Computed values

pristine W(110) compared with an amorphous Si3N4 surface carrying 4.3 NH2 and 4.3 NH groups per nm², initial uptake of Mo(C6H6)2 after the inhibitor acetic acid (100 Pa; a full layer wherever it stays), precursor at 10 Pa by transition-state theory on rev-vdW-DF2//r²SCAN+rVV10 (no better than guessing on published processes) (remark: this method missed its lab check on sticking probabilities; first steps on ideal surfaces, not a film's selectivity; one patch of a glass that a learned potential made; the limits are for a further step that takes 1 s or no time; the slab has a lower form; this approach missed its lab check on selectivity; uptake on Si3N4 is rough; uptake on W(110) is rough) -> lower limit of the common logarithm of the W(110)-to-Si3N4 uptake-rate ratio at 150 °C -22.1, upper limit of log10(R_W(110)/R_Si3N4) for uptake at 150 °C -12.2